Computed values

| crystal | symmetry | method | net moment [μB per atom] |
|---|---|---|---|
| MnO₁₂V₅ | C2 | r2SCAN+U | 0.44 |
| CeTe₆Y | Amm2 | r2SCAN+rVV10 | 0.10 |
| BiCdF₆ | P3̄1c | r²SCAN | 0.00 |
| AcO₁₂Pu₃Tl₂ | C2/m | r2SCAN+U | 0.06 |